Calculated properties

HfO$_{2}$ in #29, Si$_\text{Hf}$–Si$_\text{Hf}$ complex, charge -1, spin 1/2, about C1 symmetry, nucleus: O with 2 Si at 1.69 to 1.81 Å and 1 Hf at 2.53 Å, 1.69 Å from the atom with the most spin by PBEsol on HSE06 geometries (remark: this charge is never the stable one; the electron may be partly the host's own) => isotropic part of the ¹⁷O hyperfine tensor -83.4 MHz, uniaxial hyperfine constant b of the oxygen-17 nucleus (A∥ = a + 2b) -7.49 MHz, spin density integrated over the atom's Voronoi cell 0.054 electrons